Computed values

Q: What does r2SCAN give for Ta3Mo2Ru3B2 (Amm2)?
A: The bulk modulus is 279 GPa.

Task: estimate the HSE06 result for Bi1 Hg1 I1 O2 (C2/c).
Answer: theoretical least direct gap 2.51 eV

Q: What does PBE give for rhenium dioxide (P42/mnm)?
A: The energy of formation is -1.34 eV per atom.
Experiment gives ReO2 (phase not stated) a formation enthalpy of -100 kcal/mol.

Task: estimate the r²SCAN+U result for CoMn2O4 (Cm).
Answer: density 5.12 g/cm³ and energy above competing phases 29 meV/atom

Task: estimate the r2SCAN result for NaVSiO5 (Cc).
Answer: volume 11.2 Å³ per atom

Task: estimate the r2SCAN result for La1 O4 Os1 Rb1 (P4/nmm).
Answer: energy of formation -2.10 eV per atom

Q: What does HSE06 with spin-orbit coupling give for germanium ditelluride (I-42d)?
A: The valley splitting of the valence edge in HSE06 is 0.000 meV and the excess of the least direct gap over the band gap with spin-orbit coupling in HSE06 is 0.72 eV.

Q: What does r²SCANh give for Al1 Li3 S4 Zn1 (Pc)?
A: The volume is 18.4 Å³ per atom.

Task: estimate the HSE06 result for As1 Te1 Y1 Zn1 (P3m1).
Answer: theoretical band gap 0.93 eV

Q: What does r2SCAN give for Al1 In1 S3 (R3c)?
A: The net moment is 0.00 μB per atom.

Task: estimate the r²SCAN+U result for F19 Li4 Mo5 (C2/c).
Answer: theoretical least direct gap 4.17 eV

Task: estimate the a learned potential, which relaxed it where DFT didn't result for Na5TlSe4 (I-42d).
Answer: volume, as a learned potential alone relaxes it 26.58 Å³ per atom, formation energy, as a learned potential alone relaxes it -0.906 eV per atom and energy above rivals, as a learned potential alone relaxes it 147 meV per atom